Within DFT (LDA), K₂TeBr₆ (Fm-3m, No. 225) (at a pressure of 2 GPa) is found to have a lattice constant a of 10.11 Å, a density of 4.405 g/cm³, a mean distance to the nearest neighbour of 2.857 Å and a mean distance from the Te site to its 6 nearest neighbours of 2.651 Å.

Ti3TaCo12 (R-3m) was studied in DFT (LDA), where its lattice constant a equals 4.964 Å, its lattice constant c equals 24.30 Å, its density equals 9.915 g/cm³ and its mean distance to the nearest neighbour equals 2.467 Å.

AlB2N3 (P63mc) (+1% biaxial strain in the (0001) plane) was studied in DFT (LDA), where its lattice constant a equals 2.752 Å, its lattice constant c equals 13.51 Å, its density equals 3.397 g/cm³, its mean distance to the nearest neighbour equals 1.591 Å, its shortest distance from B to its first shell of neighbours equals 1.511 Å and its longest distance from B to its first shell of neighbours equals 1.675 Å.

Within DFT-PBEsol, ordered Hf₀.₆₂₅Ti₀.₃₇₅N (C2/m, No. 12) is found to have a lattice constant a of 10.80 Å, a lattice constant b of 6.238 Å, a lattice constant c of 5.367 Å, a density of 11.19 g/cm³, a mean distance to the nearest neighbour of 2.184 Å and a β of the conventional cell of 109.6 °.